MoOCl3/MoSi2(110) (tetragonal phase, Mo/Si-terminated) was studied in rev-vdW-DF2, where its zero-point energy change on adsorption equals 0.03 eV, its net Bader charge on the adsorbate equals -1.36 e, its work function change on adsorption (one adsorbate per 1.25 nm²) equals 0.51 eV and its highest harmonic wavenumber of the adsorbate equals 682 cm-1. The reaction O-H* + MoO2Cl2 → O-MoO2Cl* + HCl at a full inhibitor layer of butylphosphonic acid (bound by BuPO3H2 + OH* → PC4H10O3* + H2O; 4.5 per nm²) on hydroxylated monoclinic ZrO2(-111) with 4.5 bridging OH nm⁻² (cell footprint 1.33 nm², gas pressure set to 10 Pa) was studied in transition-state theory on optB88-vdW//r2SCAN+rVV10 (remark: not checked against measurements; from a constrained structure, not a true saddle; the final products' energy is unknown; the reference layer relaxed to a lower form; with estimated vibrations), where its log10 of the net rate per site in s⁻¹, ignoring competing reactions (250 °C) equals -30.8, its log10 of the net rate per site in s⁻¹, ignoring competing reactions (400 °C) equals -24.3 and its log10 of the net rate per site in s⁻¹, ignoring competing reactions (550 °C) equals -20.1. Sulfur substituting for oxygen in monoclinic HfO2 in P2_1/c, no. 14 (charge +3, spin 1/2, on the O site with 3 Hf at a mean 2.08 Å, about C1 symmetry, nucleus: S with 2 O at 1.70 to 1.98 Å and 3 Hf at 2.49 to 2.84 Å, part of the defect and with the most spin) was studied in PBEsol on HSE06 geometries (remark: this charge is never the stable one; the sign means little, as η is near 1), where its quadrupole coupling eQVzz/h of ³³S equals -47.3 MHz. An O atom (bonded to 1 In, 1 Ga and 1 Zn; 2.65 Å from the defect) at an O vacancy holding two H (charge +2; as one H on metal and a hydroxyl; the missing O was bonded to 2 Ga and 1 Zn; nearest metals Ga at 2.0 Å, Zn at 2.1 Å, Ga at 2.5 Å, Ga at 3.1 Å and In at 3.4 Å) in amorphous InGaZnO4 (a-InGaZnO4) was studied in HSE06 on r2SCAN geometries (remark: such values missed their lab check; a learned potential made the glass), where its quadrupole coupling C_Q of ¹⁷O equals 5.13 MHz. 4-layer WSe2 with AbA BaB AbA BaB stacking (anion positions in capital letters, lowest atomic plane first) was studied in optB86b-vdW (remark: not checked against measurements), where its mean electrostatic potential at layer 2's atoms minus layer 1's (from the bottom) equals 8.8 mV, its mean electrostatic potential at layer 3's atoms minus layer 2's (from the bottom) equals 0.0 mV and its mean electrostatic potential at layer 4's atoms minus layer 3's (from the bottom) equals -8.8 mV. Within r2SCAN+rVV10, Ru(EtCp)2 adsorbed on Si0.5Ge0.5(100)-(2×1), with one H on each dimer atom (molecularly adsorbed at 0.82 per nm²) (remark: one random arrangement of the alloy) is found to have a shortest nonbonded distance from adsorbate Ru to surface H of 3.15 Å and a largest change in Ru-C bond length on adsorption of 0.018 Å. C on O's site next to interstitial K in α-quartz SiO2 in P3221 (charge -1, C1 symmetry) was studied in HSE06 at r2SCAN's lattice, where its mean distance from C to 3 Si neighbours (for the defect's C) equals 1.755 Å. Within HSE06, wurtzite GaN with Li on 8.33% of the cation sites and Hf on 16.7% of the cation sites (stress-free, one quasi-random Ga36Hf8Li4N48 cell) (remark: not checked against measurements) is found to have an electromechanical coupling kt² of 8.0 %. Within PW6B95-D3(BJ)//ωB97X-D3(BJ), the gas-phase silylation Ni(tmeda)Cl2 + Si2H6 → Ni(tmeda)(SiH3)Cl + SiH3Cl (tmeda: tetramethylethylenediamine) (remark: not checked against measurements) is found to have an activation enthalpy at 298 K (from separated reactants, triplet path) of 95.4 kJ/mol. The band of the umbrella of SiH3 bonded to Si (one mode per cell) at the reacting site after the step SiH4(g) → SiH3* + H* (at the two atoms of one dimer (bare Si and bare Si)) on clean Si(001)-2×1 (2.4 nm² cell) was studied in PBEsol (remark: the product may have lower forms), where its harmonic wavenumber equals 810 cm-1. A Ga atom (neighbours O at 1.80, 1.86, 1.87 and 1.87 Å; nearest metal Ga at 2.99 Å; 2.43 Å from the defect) at interstitial H (charge +1; as a hydroxyl; nearest metals Ga at 2.4 Å, Ga at 2.4 Å, Ga at 2.7 Å, Ga at 2.7 Å and Ga at 2.7 Å) in amorphous Ga2O3 (a-Ga2O3) was studied in r2SCAN (remark: such values missed their lab check; a learned potential made the glass), where its quadrupole coupling C_Q of ⁷¹Ga equals 13.2 MHz and its field-gradient asymmetry η equals 0.44. Within BEEF-vdW on rev-vdW-DF2 geometries, an ordered monolayer of the alkyne C12H5F17 (R-C≡CH → RCC* + ½ H2, R = 1H,1H,2H,2H-perfluorodecyl) on clean molybdenum (110) surface (2.38 molecules/nm², 1 per cell) (remark: this kind of calculation missed its lab check; such changes were mostly too negative) is found to have a change in work function on coating of 0.13 eV. a Si dangling bond (backed by two Si and one O) near the interface of SiO2 on Si(001) (model 3) (0.7 Å into the Si from interface 2, total charge +1, reaction: Si-H → bare Si + H in a nearby bond) was studied in r2SCAN + harmonic transition-state theory (remark: one path at one site in one model; only H's modes are counted; no tunnelling; the same calculation in HSE06 missed its lab check), where its kinetic isotope effect on the reverse rate, hydrogen over deuterium (at 125 °C) equals 1.7 and its kinetic isotope effect on the reverse rate, hydrogen over deuterium (at 400 °C) equals 1.5. Within PBEsol on rescaled r2SCAN geometries (VASP), interstitial Fe at the intrinsic stacking fault on (111) in Ge in Fd-3m (charge 0) (remark: not checked against measurements) is found to have a segregation energy (on the lowest site in the fault, negative if bound) of -0.168 eV. Ti diffusion in bulk hcp Ru was studied in RPBE (remark: the same calculation in r2SCAN missed its lab check), where its activation energy including any defect formation equals 4.73 eV. Within HSE06 ΔSCF on r2SCAN+rVV10 geometries, a Cl atom (bonded to Si) of intact adsorbed SiH2Cl2 on amorphous Al2O3 with a surface fluorine density of 7.2 nm⁻² (adsorption density 0.90 nm⁻²) (remark: its lab check passed, but had no case like this; one small patch, and a learned potential made the glass; the surface is metastable, as it has a lower form) is found to have a core-level Cl 2p3/2 binding energy (from the vacuum level of the adsorbate-free surface, calibrated to one measured line) of 206.57 eV. Within transition-state theory on RPBE with r2SCAN+rVV10's prefactor, a single Ag adatom on two layers of pseudomorphic Ag on W(110) (remark: not checked against measurements; a lower route may have been missed; probably depends on the cell's size; the added element's arrangement is assumed; only a scale, as the barrier is under 3 kT) is found to have a rate per path of hopping in the easiest direction (250 °C) of 1.3e+11 s⁻¹ and a rate per path of hopping in the easiest direction (400 °C) of 2.4e+11 s⁻¹. IrBr(CO)⁻ formation from gaseous IrBr(CO)2 by electron-induced dipolar dissociation with loss of CO⁺ was studied in r2SCAN-D4//ωB97X-D3(BJ) (remark: not checked against measurements), where its thermochemical threshold energy at 0 K equals 13.46 eV. Iron substituting for titanium in rutile TiO2 in P4_2/mnm, no. 136 (charge +2, spin 2, about Cs symmetry, nucleus: O with 3 Ti at 1.91 to 2.01 Å, 4.09 Å from the atom with the most spin, mean of 2 alike) was studied in DD-PBE0 on HSE06 geometries, where its isotropic ¹⁷O hyperfine coupling a equals -0.89 MHz, its axial ¹⁷O hyperfine coupling b (A∥ = a + 2b) equals -1.15 MHz and its net spin on the atom (in its Voronoi cell) equals 0.024 electrons. the dication [Ni(C2H3N)(H2O)5]²⁺ in water (octahedral, triplet, ligand bound by 1 N; ligand, in any protonation state: acetonitrile) was studied in B3LYP-D4/C-PCM with no outer waters, where its highest harmonic wavenumber equals 3823 cm-1. Within r2SCAN+rVV10, wurtzite AlN doped with Sc (33.3% of all cation sites), with the dopants filling adjacent c-planes in sequence (no applied stress or strain, modeled with an Al32Sc16N48 cell) is found to have a mean Bader charge of Sc of 1.85 e, a mean Bader charge of Al of 2.49 e and a mean Bader charge of N of -2.28 e. Within B2GP-PLYP-D3(BJ)//ωB97X-D3(BJ), the gas-phase dissociative ionization e⁻ + CF3CH=CF2 → CF2=CH⁺ + CF3 + 2 e⁻ (parent molecule: 1,1,3,3,3-pentafluoropropene) (remark: this method's mean absolute error is over its lab check's limit; a ground state's spin is unsure) is found to have a thermochemical threshold energy at 0 K of 14.87 eV. the aqueous cleavage of the Sc-O bond of ScF2(H2O)-OSc(OH)2(H2O) (a cluster model of Sc2O3) by HF (3 further explicit waters, etchant at 1 mol/L, a path on which the metal first binds the new group) was studied in LC-ωPBE-D3(BJ)/SMD//B3LYP-D4 (remark: this method missed its lab check; the change with temperature is unreliable; rough, as its top isn't a saddle; the metal has fewer neighbors than in many solids, so may react far more easily than its film; the metal may hold too few waters; ωB97M-V's barriers on metals are below measured ones; forms with a further bridge, which can be much lower, were left out), where its log10 of the Eyring rate per bond in s⁻¹ (80 °C, 1 mol/L of etchant) equals 5.7. Within harmonic free energies on optB88-vdW//rev-vdW-DF2, a layer of Cl adatoms on C54-TiSi2(131) with Si/Ti termination (lattice constants a < b < c) (1.11 nm² surface supercell) (remark: not checked against measurements; rough, and ignores reactions) is found to have an equilibrium coverage (400 °C, under 10 Pa of Cl2) of 9.0 per nm².